According to PET-OMAD-S (machine-learned potential), Mg4 S1 Se1 Te2 in Pm has an energy relative to the Pmm2 ordering of -9.281 meV/atom.

At the HSE06 level, Br5 Co1 Cs3 in I4/mcm shows a largest local magnetic moment (spin contribution) of 2.621 μB.